DFT results

[HSE06] c-Si, substitutional Sb next to substitutional Pt (remark: shallow levels aren't counted): q_max (most positive stable charge) = 1 e, most negative stable charge state = -1 e
[HSE06] 3C-SiC (space group F-43m, cubic), Cl-for-C substitution (remark: shallow levels aren't counted): q_max (most positive stable charge) = 3 e, most negative stable charge state = 1 e
[HSE06] monoclinic ZrO2 (space group P21/c, monoclinic), Hf-for-Zr substitution next to a Ge-for-Zr substitution (remark: shallow levels aren't counted): q_max (most positive stable charge) = 1 e, most negative stable charge state = -2 e
[HSE06] zinc-blende GaAs, Te-for-As substitution next to antisite Ga on the As sublattice (remark: shallow levels aren't counted): q_max (most positive stable charge) = 1 e, most negative stable charge state = -1 e
[HSE06] monoclinic HfO2 (space group P21/c, monoclinic), Nb-for-Hf substitution next to a C-for-O substitution (remark: C_O–Nb_Hf(+7) may not be converged; shallow levels aren't counted): q_max (most positive stable charge) = 7 e
[HSE06] hafnon (HfSiO4), vacant O site next to antisite Si on the Hf sublattice (remark: shallow levels aren't counted): q_max (most positive stable charge) = 2 e, most negative stable charge state = -2 e
[HSE06] A-type La2O3, Zr-for-La substitution next to a N-for-O substitution (remark: the host may rearrange around N_O–Zr_La(+6); N_O–Zr_La(+6) may not be converged; shallow levels aren't counted): q_max (most positive stable charge) = 6 e
[HSE06] beta-Ga2O3, Zr-for-Ga substitution next to a Ca-for-Ga substitution (remark: shallow levels aren't counted): q_max (most positive stable charge) = 1 e, most negative stable charge state = 0 e
[HSE06] ZnGaInO4 (space group P2/m, monoclinic), vacant O site next to a Sn-for-Ga substitution, ordered mixed crystal (remark: shallow levels aren't counted): q_max (most positive stable charge) = 3 e, most negative stable charge state = 1 e
[HSE06] 2H-MoS2 (space group P63/mmc, hexagonal), Ti-for-Mo substitution next to an O-for-S substitution (remark: shallow levels aren't counted): q_max (most positive stable charge) = 0 e, most negative stable charge state = -2 e
[HSE06] zinc-blende CdTe (space group F-43m, cubic), vacant Te site (remark: shallow levels aren't counted): q_max (most positive stable charge) = 2 e, most negative stable charge state = 0 e
[HSE06] α-quartz SiO2 (space group P3221), N on O's site next to Zr on Si's site (remark: shallow levels aren't counted): q_max (most positive stable charge) = 2 e, most negative stable charge state = -1 e